* (101)-oriented alpha-cristobalite SiO<sub>2</sub> with 4.9 Q3 Si-OH surface sites per nm², band of the C-C stretch of CH bonded to two C and Hf (the higher in wavenumber of 2 such; 4 modes per cell) at the reacting site after the step O-H* + HfCp2Me2 → O-Hf(C5H5)2Me* + CH4, 1.6 nm² cell: DFT (PBEsol) (remark: the product may have lower forms) average length of the stretching bonds 1.418 Å